First-principles data

La2Zn2AsSbO2 [#99], Al dopant on a Zn site (AlZn), 1 in 8 by r²SCAN (remark: doubtful) => substitution energy 0.5 eV
WMoTe4 [Pmn21] by r2SCAN+D3(BJ) => lattice constant a 3.495 Å, lattice constant b 6.293 Å, lattice constant c 14.16 Å
MnAu3Cu4 [#51], Pt dopant on a Cu site (PtCu) (site 1 of 2), 1 in 16 by r²SCAN => density of states within about 0.4 eV of the Fermi level 0.329 states/eV per atom, spin polarisation near the Fermi level -13.26 %, net spin moment of the cell 17.28 μB, largest spin moment on one atom 4.205 μB
V2Sn [I4/mmm], (101) surface, 9.1 Å film by GGA-PBEsol => surface energy 2.2 J/m²